{"formula": "CdSnO₂ (cadmium tin oxide)", "sg": "P4mm", "xc": "DFT-LDA", "orientationally averaged effective hole mass (harmonic average) [m₀]": 0.841}
{"formula": "BaPbF₄ (barium lead fluoride)", "sg": "R3̄m", "xc": "DFT (PBE)", "remark": "doubtful", "orientationally averaged effective hole mass (harmonic average) [m₀]": 7.326}
{"formula": "arsenopyrite FeAsS", "case": "+2.25% shear strain between [100] and [010]", "xc": "DFT (PBE)", "remark": "doubtful", "orientationally averaged effective hole mass (harmonic average) [m₀]": 1.770}
{"formula": "Mg₃F₂Br₄", "sg": "I4/mmm", "case": "+1.2% biaxial strain in the (001) plane", "xc": "GLLB-SC", "orientationally averaged effective hole mass (harmonic average) [m₀]": 1.477}
{"formula": "SrCu₂S₂ (strontium copper sulfide)", "sg": "I4/mmm", "xc": "r2SCAN meta-GGA", "orientationally averaged effective hole mass (harmonic average) [m₀]": 1.520, "shear modulus (VRH average) [GPa]": 28.39, "E_Hill [GPa]": 75.87, "single-crystal elastic constant C11 [GPa]": 152.3, "single-crystal elastic constant C12 [GPa]": 27.16}
{"formula": "AlB₅As₆", "sg": "P6̄m2", "xc": "DFT-LDA", "orientationally averaged effective hole mass (harmonic average) [m₀]": 0.439}
{"formula": "Li₂PdP₂O₇", "sg": "Imma", "case": "+2.25% uniaxial strain along [100], other dimensions held", "xc": "DFT (PBE)", "remark": "doubtful", "orientationally averaged effective hole mass (harmonic average) [m₀]": 1.490}
{"formula": "Ca2WTeO8", "sg": "I-4", "xc": "DFT (PBEsol)", "remark": "doubtful", "orientationally averaged effective hole mass (harmonic average) [m₀]": 2.874}
{"formula": "BaPb₂As₂O₈", "sg": "P1", "case": "+2% biaxial strain in the (010) plane, other dimensions held", "xc": "GLLB-SC", "orientationally averaged effective hole mass (harmonic average) [m₀]": 1.877}
{"formula": "PbSb₂O₆", "sg": "R3", "xc": "DFT (PBEsol)", "orientationally averaged effective hole mass (harmonic average) [m₀]": 3.271, "shear modulus (VRH average) [GPa]": 26.69, "E_Hill [GPa]": 69.05, "single-crystal elastic constant C11 [GPa]": 86.34, "single-crystal elastic constant C12 [GPa]": 48.65}
{"formula": "rorisite (CaFCl)", "sg": "P4/nmm", "xc": "optB88-vdW", "remark": "doubtful", "orientationally averaged effective hole mass (harmonic average) [m₀]": 5.082}
{"formula": "B₅NP₄", "sg": "Cm", "case": "-3% uniaxial strain along [010], other dimensions held", "xc": "GFN1-xTB (tight binding)", "orientationally averaged effective hole mass (harmonic average) [m₀]": 0.297, "strain energy per atom [meV per atom]": 11.87, "uniaxial stress (tension positive) [GPa]": -12.47}
{"formula": "BaAl₂HfO₆ (barium aluminum hafnium oxide)", "sg": "I4̄2m", "xc": "DFT (PBEsol)", "orientationally averaged effective hole mass (harmonic average) [m₀]": 0.962}
{"formula": "cubic LaAlO3", "sg": "Pm-3m", "case": "+1.5% biaxial strain in the (111) plane", "xc": "PBE+D3(BJ)", "orientationally averaged effective hole mass (harmonic average) [m₀]": 0.933, "strain energy per atom [meV per atom]": 6.705, "mean in-plane stress σ∥ (positive = tensile) [GPa]": 6.562}
{"formula": "Bi₂Sc₄SeTe₈", "sg": "Cm", "xc": "r2SCAN+rVV10", "orientationally averaged effective hole mass (harmonic average) [m₀]": 0.458}
{"formula": "GeSi₃", "sg": "P3m1", "case": "+3% biaxial strain in the (0001) plane, other dimensions held", "xc": "DFT (PBE)", "remark": "doubtful: the gap is so narrow that the bands may be inverted", "orientationally averaged effective hole mass (harmonic average) [m₀]": 0.148}